Calculated properties

Q: What does GGA-PBEsol give for Hg5S2SeTe2 (C2/m)?
A: The ΔEf is -0.08 eV per atom.